When K3Hg [Cmcm] is calculated with r2SCAN+rVV10, the enthalpy of formation is -0.09 eV/atom.
We ran r2SCAN+rVV10 on Cu4Ga3BTe8 [C2] and found that its enthalpy of formation is -0.19 eV/atom.
We ran GGA-PBEsol on C32Nb31 [Pm-3m] and found that its enthalpy of formation is -0.55 eV/atom.
When FGaO3Ti [P4/m] is calculated with r²SCAN, the enthalpy of formation is -2.75 eV/atom.
When CuMg11Ni12O24 [Cm] is calculated with r2SCAN+U, the enthalpy of formation is -2.05 eV/atom.
We ran r²SCAN on BaCuLi [P4/nmm] and found that its enthalpy of formation is 0.06 eV/atom.
We ran r2SCAN+U+rVV10 on TlCu3O4 [P4/mmm] and found that its enthalpy of formation is -0.67 eV/atom.
We ran r2SCAN+rVV10 on Ac2HfMgSe6 [P21/c] and found that its enthalpy of formation is -1.98 eV/atom.
When SnGeSe2 [Pm] is calculated with vdW-DF3-opt2, the enthalpy of formation is -0.34 eV/atom.
When Se22W7 [P1] is calculated with r2SCAN+rVV10, the enthalpy of formation is -0.41 eV/atom.
We ran r2SCANh on MoO10TiV2 [P21] and found that its enthalpy of formation is -2.54 eV/atom.
We ran HSE on CaGaAl3O7 [C2] and found that its enthalpy of formation is -2.92 eV/atom.
When N5Nb4 [Immm] is calculated with r²SCAN, the enthalpy of formation is -1.15 eV/atom.
When IrMnP [Pnma] is calculated with r²SCAN, the enthalpy of formation is -0.61 eV/atom.
When Al3As3Be2Te2 [R3m] is calculated with r²SCAN, the enthalpy of formation is -0.54 eV/atom.
We ran r²SCAN on AlOZr3 [Pm-3m] and found that its enthalpy of formation is -1.26 eV/atom.